Simulation summary

- La6CoInSi (Immm), (011) surface: RPBE adsorption energy of H by RPBE -0.93 eV
- (0001) CaNi$_{3}$ surface (R-3m): RPBE adsorption energy of H by RPBE -0.58 eV